Within DFT-PBEsol, Ni₁₂Pt₂Ge₇ [P6̄] is found to have an electronic density of states near the Fermi level (within about 0.4 eV) of 0.534 states/eV per atom.
CuMoTi₆ [I4/mmm] was studied in DFT-HSE06, where its electronic density of states near the Fermi level (within about 0.4 eV) equals 0.904 states/eV per atom.
Pt₃CoLa₂Ge₄ [C222] was studied in DFT-r2SCAN, where its electronic density of states near the Fermi level (within about 0.4 eV) equals 0.482 states/eV per atom, its spin polarisation of the electronic states near the Fermi level equals -4.09 % and its highest spin magnetic moment among all atomic sites equals 1.515 μ_B.
A neutral magnesium vacancy in BiIn₅Mg₂ [Pbam] (cell size N_atoms = 32) was studied in SG4, where its electronic density of states near the Fermi level (within about 0.4 eV) equals 0.454 states/eV per atom.
Within DFT-r2SCAN, a neutral Hf interstitial in Hf2TaS5Te [P3m1] (36-atom cell) is found to have an electronic density of states near the Fermi level (within about 0.4 eV) of 0.278 states/eV per atom.
Within DFT-PBEsol, Rh₃Mn₂La₂B₄ [Fmmm] is found to have an electronic density of states near the Fermi level (within about 0.4 eV) of 0.406 states/eV per atom, a spin polarisation of the electronic states near the Fermi level of -34.95 %, a highest spin magnetic moment among all atomic sites of 1.594 μ_B and an energy of mixing ΔE_mix (reference states: La₂Mn₅B₄ and La₂Rh₅B₄, both in space group Fmmm) of -23.94 meV per atom.
Within DFT-r2SCAN, Ru3Ir [P63/mmc] is found to have an electronic density of states near the Fermi level (within about 0.4 eV) of 0.814 states/eV per atom.
Tantalum incorporated on the zirconium sublattice in AlZrSc [I4mm] (1/9 substitution) was studied in DFT-r2SCAN, where its electronic density of states near the Fermi level (within about 0.4 eV) equals 0.780 states/eV per atom.
Within DFT-r2SCAN, selenium incorporated on the sulfur sublattice (next to 3 W) in a sheet of SnW₂TaS₈ (1/32 substitution) is found to have an electronic density of states near the Fermi level (within about 0.4 eV) of 0.273 states/eV per atom.
AlFe₃Y₂ [P6₃/mmc] was studied in BEEF-vdW, where its electronic density of states near the Fermi level (within about 0.4 eV) equals 0.979 states/eV per atom, its spin polarisation of the electronic states near the Fermi level equals -33.26 % and its highest spin magnetic moment among all atomic sites equals 1.676 μ_B.
NiPt₁₄V [P4/mmm] was studied in r2SCAN+rVV10, where its electronic density of states near the Fermi level (within about 0.4 eV) equals 1.161 states/eV per atom, its spin polarisation of the electronic states near the Fermi level equals -1.13 % and its highest spin magnetic moment among all atomic sites equals 1.111 μ_B.
Manganese incorporated on the iron sublattice (site 1 of 3) in Ni₃Co₂Fe₃ [P3m1] (dopant: Mn, 8.33%) was studied in SOGGA (remark: doubtful), where its electronic density of states near the Fermi level (within about 0.4 eV) equals 1.196 states/eV per atom, its spin polarisation of the electronic states near the Fermi level equals -26.31 %, its total spin moment per cell equals 41.4 μ_B and its highest spin magnetic moment among all atomic sites equals 2.346 μ_B.
Aluminum incorporated on the magnesium sublattice (next to 3 Ca, 1 Mg and 12 Zn) in Zn₈Mg₃Ca [Cm] (1/9 substitution) was studied in OFR2, where its electronic density of states near the Fermi level (within about 0.4 eV) equals 0.305 states/eV per atom.
A neutral Au vacancy (site 2 of 5) in BaCaAu10 [Pmmm] (24-atom cell) was studied in DFT (LDA), where its electronic density of states near the Fermi level (within about 0.4 eV) equals 0.359 states/eV per atom.
Al₇Zn₂Y₃ [C2/m] was studied in DFT-r2SCAN, where its electronic density of states near the Fermi level (within about 0.4 eV) equals 0.333 states/eV per atom.
Within DFT-r2SCAN, ZnTi₃N [P6₃/mmc] is found to have an electronic density of states near the Fermi level (within about 0.4 eV) of 0.448 states/eV per atom.
Fe₃CrNb₂ [P6₃/mmc] was studied in BEEF-vdW, where its electronic density of states near the Fermi level (within about 0.4 eV) equals 1.346 states/eV per atom, its spin polarisation of the electronic states near the Fermi level equals -12.31 % and its highest spin magnetic moment among all atomic sites equals 0.855 μ_B.
InCuAu [I4mm] was studied in DFT-r2SCAN, where its electronic density of states near the Fermi level (within about 0.4 eV) equals 0.283 states/eV per atom.
A neutral palladium vacancy (site 2 of 2) in Cu₃Pd₄Pt [Pmma] (cell size N_atoms = 32) was studied in BEEF-vdW, where its electronic density of states near the Fermi level (within about 0.4 eV) equals 0.944 states/eV per atom.
Within r2SCAN+D3(BJ)-ATM, Nb₅TaC₃Se₆ [Cm] is found to have an electronic density of states near the Fermi level (within about 0.4 eV) of 0.238 states/eV per atom and an energy of mixing ΔE_mix (reference states: Nb₂CSe₂ and Ta₂CSe₂, both in space group R3̄m) of -1.670 meV per atom.
Cobalt incorporated on the iridium sublattice (site 2 of 3) in Ir₄FeY₂P₃ [C222] (1/12 substitution) was studied in DFT-r2SCAN, where its electronic density of states near the Fermi level (within about 0.4 eV) equals 0.339 states/eV per atom, its spin polarisation of the electronic states near the Fermi level equals 3.83 %, its total spin moment per cell equals 8.26 μ_B and its highest spin magnetic moment among all atomic sites equals 2.763 μ_B.
Within DFT-r2SCAN, a neutral antimony-on-gold antisite defect (site 2 of 2) in In₂Au₃Sb [C2/m] (cell size N_atoms = 36) is found to have an electronic density of states near the Fermi level (within about 0.4 eV) of 0.359 states/eV per atom.
Within MS-B86bl, NiPd₂Co₅ [R3m] is found to have an electronic density of states near the Fermi level (within about 0.4 eV) of 0.951 states/eV per atom, a spin polarisation of the electronic states near the Fermi level of -65.55 % and a highest spin magnetic moment among all atomic sites of 1.903 μ_B.
Within DFT-PBEsol, sulfur incorporated on the selenium sublattice in Pd₃Se₂ [R3] (1/14 substitution) is found to have an electronic density of states near the Fermi level (within about 0.4 eV) of 0.373 states/eV per atom.